Simulation summary

According to DFT (r2SCAN), MgGa6 (P4/mmm) has an electronic density of states at the Fermi level N(E_F) of 0.34 per eV per atom.

According to r2SCAN+rVV10, Ba2InZrSe5 (Cmc21) has an electronic density of states at the Fermi level N(E_F) of 0.21 per eV per atom.

According to DFT (r2SCAN), Ba3ScNb2O9 (P-3m1) has an electronic density of states at the Fermi level N(E_F) of 0.23 per eV per atom.

According to DFT (r2SCAN), MoPd6Au (P4/mmm) has an electronic density of states at the Fermi level N(E_F) of 0.48 per eV per atom.

At the DFT (r2SCAN) level, Ti3Ta2Nb2 (C2/m) shows an electronic density of states at the Fermi level N(E_F) of 1.54 per eV per atom.

At the DFT (r2SCAN) level, HfNbGa6 (P4/mmm) shows an electronic density of states at the Fermi level N(E_F) of 0.16 per eV per atom.

At the DFT (r2SCAN) level, Ca2AuGeSi2 (Fmmm) shows an electronic density of states at the Fermi level N(E_F) of 0.12 per eV per atom.

At the DFT (r2SCAN) level, Mg5Au3 (I4/mcm) shows an electronic density of states at the Fermi level N(E_F) of 0.30 per eV per atom.

At the DFT (r2SCAN) level, MgNiRuGe (F-43m) shows an electronic density of states at the Fermi level N(E_F) of 0.45 per eV per atom.

According to DFT (r2SCAN), Li6Ce2UN6 (P-31m) has an electronic density of states at the Fermi level N(E_F) of 0.48 per eV per atom.

According to DFT (r2SCAN), GdPaRu2 (P4/mmm) has an electronic density of states at the Fermi level N(E_F) of 0.73 per eV per atom.

At the DFT (r2SCAN) level, BaTl3 (Cmcm) shows an electronic density of states at the Fermi level N(E_F) of 0.55 per eV per atom.

According to DFT (r2SCAN), Ti4InC2S (P-6m2) has an electronic density of states at the Fermi level N(E_F) of 0.26 per eV per atom.

According to r2SCAN+rVV10, BaSrSn2Bi (Imm2) has an electronic density of states at the Fermi level N(E_F) of 0.37 per eV per atom.

According to DFT (r2SCAN), LaIrCuIn5 (Imm2) has an electronic density of states at the Fermi level N(E_F) of 0.39 per eV per atom.

According to DFT (r2SCAN), Ta6RhSn (Pm-3) has an electronic density of states at the Fermi level N(E_F) of 1.03 per eV per atom.

At the DFT (r2SCAN) level, Ca2Ag3AuAl4 (P-4m2) shows an electronic density of states at the Fermi level N(E_F) of 0.41 per eV per atom.

At the DFT (r2SCAN) level, Mg14FeZn (P-6m2) shows an electronic density of states at the Fermi level N(E_F) of 0.46 per eV per atom.

According to DFT (r2SCAN), perovskite-type DyRh3B has an electronic density of states at the Fermi level N(E_F) of 0.61 per eV per atom.

According to DFT (r2SCAN), Ca2MnPt3Si4 (P-4m2) has an electronic density of states at the Fermi level N(E_F) of 0.44 per eV per atom.

At the DFT (r2SCAN) level, Sr2Zn4In3Ge (P-4m2) shows an electronic density of states at the Fermi level N(E_F) of 0.37 per eV per atom.

According to DFT (r2SCAN), Sc2Pt4Si3 (Cmce) has an electronic density of states at the Fermi level N(E_F) of 0.31 per eV per atom.

According to DFT (r2SCAN), ScRhIn (Pnma) has an electronic density of states at the Fermi level N(E_F) of 0.37 per eV per atom.

According to DFT (r2SCAN), ScZnGaSi (Pmmm) has an electronic density of states at the Fermi level N(E_F) of 0.38 per eV per atom.

According to DFT (r2SCAN), BaZnP2 (I4/mmm) has an electronic density of states at the Fermi level N(E_F) of 0.15 per eV per atom.

According to DFT (r2SCAN), Ni6SnS2 (I4mm) has an electronic density of states at the Fermi level N(E_F) of 0.55 per eV per atom.

At the r2SCAN+rVV10 level, Hg2AuInS4 (I-42m) shows an electronic density of states at the Fermi level N(E_F) of 0.006 per eV per atom.

At the DFT (r2SCAN) level, Sc5RhGa4 (P4/mmm) shows an electronic density of states at the Fermi level N(E_F) of 0.46 per eV per atom.

At the DFT (r2SCAN) level, La2Ni2AsP (P-6m2) shows an electronic density of states at the Fermi level N(E_F) of 0.35 per eV per atom.

According to DFT (r2SCAN), Sr3LaAl3TaO12 (Amm2) has an electronic density of states at the Fermi level N(E_F) of 0.26 per eV per atom.

According to DFT (r2SCAN), CsCl-type iron monosilicide has an electronic density of states at the Fermi level N(E_F) of 0.13 per eV per atom.

According to DFT (r2SCAN), TiFeRhIn (F-43m) has an electronic density of states at the Fermi level N(E_F) of 0.62 per eV per atom.